First-principles data

Formula, Space group, Functional, ΔHf [eV per atom]
ScAg3As2O8, C2/m, DFT (PBEsol), -1.3